When HfTiNbSn (P4mm) is calculated with DFT (r2SCAN), the ab-plane ρ × λ is 14.03 10⁻¹⁶ Ω m² and the ρλ along the c-axis is 15.07 10⁻¹⁶ Ω m².
We ran DFT (LDA) on lead(IV) sulfide (PbS2) (No. 58) and found that its cell volume per atom is 26 Å3/atom.